Simulation summary

Crystal  Space group  Case  Functional  Result
Ti2Ru3Bi2  #160  -  r2SCAN  calculated direct band gap 0.562 eV
Mg2YNi2  #139  -  HSE06  ΔH_f -0.21 eV atom⁻¹
SnPtS2Te2  #10  uniaxial ε_[100] = -3.6%, ε_⊥ = 0  HSE06+D3(BJ)  lowest optical-branch frequency at the BZ center (negative for an imaginary mode) 85.85 cm-1
Ti2W5  #166  -  optB88-vdW  average DOS within approximately ±0.2 eV of the Fermi level 0.823 states/eV per atom
CsOsF6  R-3  +1.5% uniaxial strain along [1-100]  vdW-DF-cx  total magnetic moment per atom 0.38 Bohr magnetons per atom
BaZrF6  #67  +1.5% biaxial strain parallel to (001)  r2SCAN  energy difference ΔE with respect to the unstrained lattice 2.737 meV/atom; average in-plane stress (tensile positive) 1.951 GPa
MoCoP  #189  -  MACE-MPA-0 (machine-learned potential)  elastic modulus C44 144.2 GPa; Poisson's ratio (Voigt–Reuss–Hill average) 0.323; polycrystalline longitudinal elastic wave velocity v_l 7.212 km s⁻¹; speed of sound (shear waves, polycrystal) 3.686 km s⁻¹; Θ_D (elastic) 539.1 K
SrAlGaB2O7  #146  under biaxial strain of +3% in the (0001) plane, other dimensions fixed  PBEsol  lowest optical-branch frequency at the BZ center (negative for an imaginary mode) 59.21 cm-1
FeRhAl2  #123  -  mBEEF  total magnetic moment per atom 0.07 Bohr magnetons per atom
LaY3O8  #8  -  HSE06  calculated bandgap energy 4.48 eV
BaAgPO4  I-4  -  r2SCAN  average electron effective mass 0.56 mₑ
Cu2Bi2O2SSe  #99  +2.4% strain applied along the [001] axis  rVV10  energy difference ΔE with respect to the unstrained lattice 1.912 meV/atom; axial stress under uniaxial loading (tensile positive) 1.472 GPa